Calculated properties

At the DFT (r2SCAN) level, rhombohedral La2Ni16Cu (space group No. 160) shows a magnetization of 0.38 T and a degree of spin polarisation at the Fermi energy of -69 %.